Simulation summary

At the DFT-r2SCAN level, Mg3Cd2O5 (space group I4/mmm) shows a ΔE_f of -2.23 eV per atom.